DFT results

the gas-phase ligand exchange Ru(acac)2(CO)2 + SiH2Cl2 → Ru(acac)Cl(CO)2 + SiH2ClOC(CH3)(CHC(CH3)(O)) (acac: acetylacetonate) was studied in r2SCAN-D4//ωB97X-D3(BJ) (remark: not checked against measurements), where its enthalpy change of the reaction at 298 K equals 86.9 kJ mol⁻¹. the gas-phase reaction MoO2(acac)2 → MoO2(CH3C(O)CHC(CH2)O) + Hacac (Hacac: acetylacetone (enol), acac: acetylacetonate) was studied in r2SCAN+rVV10//PBE0-D3(BJ) (remark: not checked against measurements), where its reaction enthalpy Δ_rH at T = 298 K equals 200.3 kJ mol⁻¹. the insertion channel of the gas-phase SiF2 + SiCl4 reaction leading to SiCl3SiClF2 was studied in r2SCAN-D4//ωB97X-D3(BJ), where its enthalpy change of the reaction at 298 K equals -154.1 kJ mol⁻¹. Within r2SCAN+rVV10//PBE0-D3(BJ), the gas-phase reaction Al(dmap)Cl2 → Al(CH3NCH2CH(CH3)O)Cl2 + CH3 (dmap: 1-dimethylamino-2-propoxide) (remark: not checked against measurements) is found to have a reaction enthalpy Δ_rH at T = 298 K of 289.2 kJ mol⁻¹. the gas-phase reaction Hf(NEt2)4 → Hf(NHEt)(NEt2)3 + C2H4 was studied in r2SCAN-D4//PBE0-D3(BJ) (remark: not checked against measurements), where its reaction enthalpy ΔH_r at T = 298 K equals 74.7 kJ mol⁻¹. Within ωB97M-V//ωB97X-D3(BJ), Al(CH3)2Cl + SiH4 → Al(SiH3)(CH3)2 + HCl (silylation, gas phase) (remark: not checked against measurements) is found to have an enthalpy change of the reaction at 298 K of 177.3 kJ mol⁻¹, a ΔG of reaction at 100 °C and 1 bar of 170.8 kJ mol⁻¹, a ΔG of reaction at 200 °C and 1 bar of 169.3 kJ mol⁻¹, a ΔG of reaction at 300 °C and 1 bar of 167.6 kJ mol⁻¹ and a ΔG of reaction at 400 °C and 1 bar of 165.9 kJ mol⁻¹. the gas-phase reaction Ta(OEt)5 + HF → TaF(OEt)4 + EtOH was studied in ωB97M-V//PBE0-D3(BJ) (remark: not checked against measurements), where its reaction enthalpy ΔH_r at T = 298 K equals -43.6 kJ mol⁻¹, its ΔG (298 K, 1 bar) equals -59 kJ mol⁻¹, its ΔG (500 K, 1 bar) equals -70 kJ mol⁻¹ and its ΔG (700 K, 1 bar) equals -81 kJ mol⁻¹. the gas-phase reaction RuI3 + NH3 → RuI2(NH2) + HI was studied in PBE0-D3(BJ) (remark: not checked against measurements), where its reaction enthalpy ΔH_r at T = 298 K equals 85.1 kJ mol⁻¹ and its ΔS_rxn at 298 K and 1 bar equals -11 J/(mol K). the gas-phase reaction Al(EtCp)(CH3)2 → AlH(CH3)2 + cyclo[C(CHCH3)CHCHCHCH] was studied in CCSD(T)//PBE0-D3(BJ) (remark: the same calculation in ωB97M-V missed its lab check), where its reaction enthalpy Δ_rH at T = 298 K equals 169.0 kJ mol⁻¹. Within CCSD(T)//PBE0-D3(BJ), the gas-phase reaction Al(C2H5)3 → Al(C2H5)2(CH2) + CH3 (remark: not checked against measurements) is found to have a reaction enthalpy Δ_rH at T = 298 K of 336.1 kJ mol⁻¹. MoO2Br2 + Si2H6 → MoO2(SiH3)Br + SiH3Br (silylation, gas phase) was studied in PBE0-D3(BJ)//ωB97X-D3(BJ) (remark: not checked against measurements; a species has a lower, rearranged form), where its enthalpy change of the reaction at 298 K equals 35.2 kJ mol⁻¹. the gas-phase oxidative addition RhCl(CO) + Si2H6 → Rh(SiH3)2Cl(CO) was studied in r2SCAN-D4//ωB97X-D3(BJ) (remark: the same calculation in ωB97M-V missed its lab check on transition metals' reaction enthalpies), where its enthalpy change of the reaction at 298 K equals -270.6 kJ mol⁻¹. the gas-phase reaction Ir(acac)(CO)2 → Ir(CO)2 + acac (acac: acetylacetonate) was studied in r2SCAN+rVV10//PBE0-D3(BJ) (remark: not checked against measurements; spin-orbit coupling is treated only roughly), where its reaction enthalpy Δ_rH at T = 298 K equals 450.9 kJ mol⁻¹. Within PBE0-D3(BJ)//ωB97X-D3(BJ), the gas-phase reaction MoF6 + Si(NH2)4 → Mo(NH2)F5 + SiF(NH2)3 (second reactant: a molecular model of an amino group; surface modeled: silicon nitride) (remark: not checked against measurements) is found to have an enthalpy change of the reaction at 298 K of -66.4 kJ mol⁻¹. the gas-phase reaction Hacac → CH3C(O)CHCCH2 + H2O (Hacac: acetylacetone (enol)) was studied in r2SCAN+rVV10//PBE0-D3(BJ) (remark: not checked against measurements), where its reaction enthalpy Δ_rH at T = 298 K equals 188.1 kJ mol⁻¹. Within PBE0-D3(BJ), the gas-phase reaction ZnMe(NHiPr) → ZnMe(NH2) + propene (remark: not checked against measurements) is found to have a reaction enthalpy ΔH_r at T = 298 K of 72.5 kJ mol⁻¹ and a ΔS_rxn at 298 K and 1 bar of 165 J/(mol K). the gas-phase protolysis Ir(MeCp)(chd) + CH3OH → Ir(CH3O)(chd) + MeCpH (MeCpH: 1-methylcyclopentadiene, chd: 1,3-cyclohexadiene) was studied in r2SCAN-D4//ωB97X-D3(BJ) (remark: the same calculation in ωB97M-V missed its lab check on transition metals' reaction enthalpies), where its enthalpy change of the reaction at 298 K equals 148.5 kJ mol⁻¹. Within r2SCAN-D4//PBE0-D3(BJ), the gas-phase reaction AlBr2I → AlBrI + Br (remark: not checked against measurements) is found to have a reaction enthalpy Δ_rH at T = 298 K of 394.7 kJ mol⁻¹. Within CCSD(T)//PBE0-D3(BJ), the gas-phase reaction Pb(OiPr)2 → PbH(OiPr) + Me2CO (remark: not checked against measurements) is found to have a reaction enthalpy ΔH_r at T = 298 K of 117.1 kJ mol⁻¹. Within ωB97M(2)//PBE0-D3(BJ), the gas-phase reaction Zr(OEt)4 → ZrH(OEt)3 + MeCHO (remark: not checked against measurements) is found to have a reaction enthalpy ΔH_r at T = 298 K of 228.7 kJ mol⁻¹. the gas-phase protolysis MoOCl4 + HN(CH3)2 → MoO(N(CH3)2)Cl3 + HCl was studied in PW6B95-D3(BJ)//ωB97X-D3(BJ) (remark: the same calculation in ωB97M-V missed its lab check on transition metals' reaction enthalpies), where its enthalpy change of the reaction at 298 K equals -39.0 kJ mol⁻¹. the gas-phase reaction SiMe3(NC4H8) + NH3 → SiMe2(NH2)(NC4H8) + CH4 (NC4H8: pyrrolidino) was studied in ωB97M-V//PBE0-D3(BJ), where its reaction enthalpy ΔH_r at T = 298 K equals -64.3 kJ mol⁻¹, its ΔG (298 K, 1 bar) equals -63 kJ mol⁻¹, its ΔG (500 K, 1 bar) equals -62 kJ mol⁻¹ and its ΔG (700 K, 1 bar) equals -61 kJ mol⁻¹. Within RPBE//PBE0-D3(BJ), the gas-phase reaction NbH3Cp2 → NbH2(cyclo[CCHCHCHCH])Cp + H2 (remark: not checked against measurements) is found to have a reaction enthalpy Δ_rH at T = 298 K of 216.3 kJ mol⁻¹. the gas-phase oxidative addition Rh(C2H4)(acac) + HCl → RhH(C2H4)(acac)Cl (acac: acetylacetonate) was studied in ωB97M-V//ωB97X-D3(BJ) (remark: this method missed its lab check on transition metals' reaction enthalpies; a species has a lower, rearranged form), where its enthalpy change of the reaction at 298 K equals -114.5 kJ mol⁻¹, its ΔG of reaction at 100 °C and 1 bar equals -59.6 kJ mol⁻¹, its ΔG of reaction at 200 °C and 1 bar equals -44.7 kJ mol⁻¹, its ΔG of reaction at 300 °C and 1 bar equals -30.0 kJ mol⁻¹ and its ΔG of reaction at 400 °C and 1 bar equals -15.3 kJ mol⁻¹. the gas-phase reaction Rh(MeCp)(CO)2 + NH3 → Rh(NH2)(CO)2 + MeCpH was studied in ωB97M(2)//PBE0-D3(BJ) (remark: not checked against measurements), where its reaction enthalpy ΔH_r at T = 298 K equals 207.2 kJ mol⁻¹. Within r2SCAN-D4//ωB97X-D3(BJ), the insertion channel of the gas-phase SiCl2 + SiF4 reaction leading to SiCl2FSiF3 is found to have an enthalpy change of the reaction at 298 K of -127.1 kJ mol⁻¹. the gas-phase reaction Ir(EtCp)(cod) → IrH(cod) + cyclo[C(CHCH3)CHCHCHCH] (cod: 1,5-cyclooctadiene) was studied in optB88-vdW//PBE0-D3(BJ) (remark: not checked against measurements), where its reaction enthalpy Δ_rH at T = 298 K equals 297.3 kJ mol⁻¹. Within rev-vdW-DF2//PBE0-D3(BJ), the gas-phase reaction Al(CH3CH(CH2)CH3)F2 → AlHF2 + CH3C(CH2)CH3 (remark: not checked against measurements) is found to have a reaction enthalpy Δ_rH at T = 298 K of 99.8 kJ mol⁻¹. Within CCSD(T)//PBE0-D3(BJ), the gas-phase reaction WOBr3 → WBr3 + O (remark: not checked against measurements) is found to have a reaction enthalpy Δ_rH at T = 298 K of 680.0 kJ mol⁻¹. the gas-phase reaction Pb(OEt)2 → PbH(OEt) + MeCHO was studied in PBE0-D3(BJ) (remark: not checked against measurements), where its reaction enthalpy ΔH_r at T = 298 K equals 127.5 kJ mol⁻¹ and its ΔS_rxn at 298 K and 1 bar equals 173 J/(mol K). the gas-phase reaction GaH2(NEt2) → GaH3 + EtN=CHMe was studied in CCSD(T)//PBE0-D3(BJ) (remark: not checked against measurements), where its reaction enthalpy ΔH_r at T = 298 K equals 128.9 kJ mol⁻¹. the gas-phase reaction cyclo[CH2CH2CH2CH2CHCH] → cyclo[CCHCH2CH2CH2CH] + H2 was studied in r2SCAN+rVV10//PBE0-D3(BJ) (remark: not checked against measurements), where its reaction enthalpy Δ_rH at T = 298 K equals 289.7 kJ mol⁻¹.